Crystal, System, Method, Remark, Largest depth attained by Kr along the inward normal from the uppermost host atom (negative above it) [Å], Smallest projectile–H internuclear distance during the collision [Å], Smallest projectile–O internuclear distance during the collision [Å], Smallest projectile–Si internuclear distance during the collision [Å]
amorphous SiO2 with 1.4 free OH per nm², "one impact of a neutral 25 eV Kr atom, incident along the normal, on a line that passes 0.34 Å from O 0.6 Å below the top and 1.46 Å from Si 1.2 Å below the top, slab at 0 K", r2SCAN molecular dynamics, "one trajectory, not a mean; a learned potential made the glass", 3.72, 2.81, 1.90, 2.05